Within PBEsol, Zn replacing Al (Zn$_{\mathrm{Al}}$) in triiron aluminide [Fm$\bar{3}$m] (1 in 8) is found to have a substitutional energy of 1.12 eV.
a (010)-oriented LiPbOI surface [C2/m] (4.1 Å film) was studied in PBE, where its ionization energy equals 5.27 eV.
Within RPBE, B substituting for C in K2PtC2 [P-3m1] (8.33% B) (remark: doubtful) is found to have a total spin moment per cell of 1 Bohr magnetons and a max. atomic spin moment m$_{s}$ of 0.261 Bohr magnetons.
Within PBE, a (11$\bar{2}$0)-oriented ScV$_{2}$N$_{2}$Br surface [P$\bar{6}$m2] (4.7 Å film) is found to have a D(E) averaged from about 0.2 eV below to about 0.2 eV above E$_{F}$ of 0.664 states/eV per atom.
Ge replacing Ga (Ge$_{\mathrm{Ga}}$) in GaNO$_{4}$ [I$\bar{4}$] (1 in 4) was studied in HSE06@PBE (remark: doubtful), where its calculated widest gap in the density of states around E$_{F}$ equals 2.900 eV.
The (001) surface of CuSe2 [Pa-3] (12.1 Å film) was studied in LDA, where its D(E) averaged from about 0.2 eV below to about 0.2 eV above E$_{F}$ equals 0.559 states/eV per atom.
Within PBE, Hf substituting for Sc in ScAg2 [I4/mmm] (20% Hf) is found to have a length of lattice vector a of 3.565 angstrom, a lattice parameter c of 8.957 angstrom, a mean distance between the dopant and its 10 nearest neighbours of 2.929 angstrom and a relative change in volume per atom of -0.257 %.
Within LDA, a (010)-oriented Bi$_{3}$SbSeTe$_{5}$ surface [Cm] (6.5 Å film) (remark: doubtful: the cells may differ in a second way, such as a distortion that only some of them made, so their differences needn't come from the stated change) is found to have an E$_{vac}$ − E$_{CBM}$ of 4.58 eV.
Within PET-OMAD-S+D3(BJ) (machine-learned potential), ZrTiN$_{2}$Cl$_{2}$ [P2/m] is found to have a Hill shear modulus of 27.33 GPa, an E$_{Hill}$ of 71.92 GPa and a Poisson's ratio (Voigt–Reuss–Hill average) of 0.316.
a (11$\bar{2}$0)-oriented gamma-molybdenum monocarbide surface (10.2 Å film) was studied in PBE, where its D(E) averaged from about 0.2 eV below to about 0.2 eV above E$_{F}$ equals 0.454 states/eV per atom.
The (010) surface of Nb2TiC3 [Immm] (4.4 Å film) was studied in PBE, where its E$_{vac}$ − E$_{F}$ equals 3.50 eV.
a (11$\bar{2}$0)-oriented ordered Sn$_{0.25}$Ge$_{0.75}$ surface [P3m1] (6.2 Å film, hydrogen-capped) was studied in PBEsol, where its ionization energy equals 4.94 eV.